{"formula": "La3Co4", "sg": "Immm", "xc": "r²SCAN with spin–orbit coupling", "magnetocrystalline anisotropy coefficient [MJ/m³]": 0.032, "magneto-crystalline anisotropy energy E_MCA [meV per magnetic atom]": 0.0076}
{"formula": "Mg6ZnVO8", "sg": "P4/mmm, #123", "xc": "r²SCAN with spin–orbit coupling", "magnetocrystalline anisotropy coefficient [MJ/m³]": 0.010, "magneto-crystalline anisotropy energy E_MCA [meV per magnetic atom]": 0.0095}
{"formula": "FeIrSe4", "sg": "P21/c, #14", "xc": "r²SCAN with spin–orbit coupling", "magnetocrystalline anisotropy coefficient [MJ/m³]": 0.36, "magneto-crystalline anisotropy energy E_MCA [meV per magnetic atom]": 0.25}
{"formula": "Fe5Co6Al", "sg": "Immm, #71", "xc": "r²SCAN with spin–orbit coupling", "magnetocrystalline anisotropy coefficient [MJ/m³]": 0.20, "magneto-crystalline anisotropy energy E_MCA [meV per magnetic atom]": 0.015, "magnetocrystalline anisotropy field μ₀H_A [T]": 0.23, "magnetic hardness parameter": 0.24, "theoretical maximum energy product [kJ/m³]": 348}
{"formula": "Sr5Fe4WO15", "sg": "C2/m", "xc": "r²SCAN with spin–orbit coupling", "magnetocrystalline anisotropy coefficient [MJ/m³]": 0.018, "magneto-crystalline anisotropy energy E_MCA [meV per magnetic atom]": 0.0086}
{"formula": "Ni15PdSb4", "sg": "P4/mmm, #123", "xc": "r²SCAN with spin–orbit coupling", "magnetocrystalline anisotropy coefficient [MJ/m³]": -0.032, "magneto-crystalline anisotropy energy E_MCA [meV per magnetic atom]": -0.050}
{"formula": "Ta4FeGe", "sg": "P4/mcc, #124", "xc": "r²SCAN with spin–orbit coupling", "magnetocrystalline anisotropy coefficient [MJ/m³]": -4.47, "magneto-crystalline anisotropy energy E_MCA [meV per magnetic atom]": -2.7}
{"formula": "TiCo3Ga2", "sg": "P-3m1, #164", "xc": "r²SCAN with spin–orbit coupling", "magnetocrystalline anisotropy coefficient [MJ/m³]": 0.0021, "magneto-crystalline anisotropy energy E_MCA [meV per magnetic atom]": 0.0003}
{"formula": "dhcp cobalt", "xc": "r²SCAN with spin–orbit coupling", "magnetocrystalline anisotropy coefficient [MJ/m³]": -0.23, "magneto-crystalline anisotropy energy E_MCA [meV per magnetic atom]": -0.016, "measured": "Co (hexagonal compact, P63/mmc): magnetic anisotropy constant = 0.412 MJ/m³ (298 K, K1)"}
{"formula": "RbK2GdV2O8", "sg": "P-3m1, #164", "xc": "r²SCAN with spin–orbit coupling", "magnetocrystalline anisotropy coefficient [MJ/m³]": -0.022, "magneto-crystalline anisotropy energy E_MCA [meV per magnetic atom]": -0.033}
{"formula": "VPd6Al", "sg": "P4/mmm, #123", "xc": "r²SCAN with spin–orbit coupling", "magnetocrystalline anisotropy coefficient [MJ/m³]": 0.022, "magneto-crystalline anisotropy energy E_MCA [meV per magnetic atom]": 0.016}
{"formula": "Sc4FeIn3", "sg": "P4/mmm, #123", "xc": "r²SCAN with spin–orbit coupling", "magnetocrystalline anisotropy coefficient [MJ/m³]": -0.040, "magneto-crystalline anisotropy energy E_MCA [meV per magnetic atom]": -0.042}
{"formula": "Zr3CoIr2Al3", "sg": "P-62m, #189", "xc": "r²SCAN with spin–orbit coupling", "magnetocrystalline anisotropy coefficient [MJ/m³]": 0.029, "magneto-crystalline anisotropy energy E_MCA [meV per magnetic atom]": 0.027}
{"formula": "Ag3MnS4", "sg": "I-42m, #121", "xc": "r²SCAN with spin–orbit coupling", "magnetocrystalline anisotropy coefficient [MJ/m³]": 0.089, "magneto-crystalline anisotropy energy E_MCA [meV per magnetic atom]": 0.097}
{"formula": "Ni2Pt3Cu", "sg": "P4/mmm, #123", "xc": "r²SCAN with spin–orbit coupling", "magnetocrystalline anisotropy coefficient [MJ/m³]": -2.58, "magneto-crystalline anisotropy energy E_MCA [meV per magnetic atom]": -0.64}
{"formula": "MnAgZn2", "sg": "P4/mmm, #123", "xc": "r²SCAN with spin–orbit coupling", "magnetocrystalline anisotropy coefficient [MJ/m³]": -0.68, "magneto-crystalline anisotropy energy E_MCA [meV per magnetic atom]": -0.25}